Calculated properties

Within HSE03, Mn<sub>2</sub>FeCo (Imm2) is found to have a DOS within ~0.2 eV of E<sub>F</sub> of 0.445 states/eV per atom, a spin polarisation of the electronic states near the Fermi level of -54.27 % and a largest atomic spin magnetic moment of 3.594 μ_B.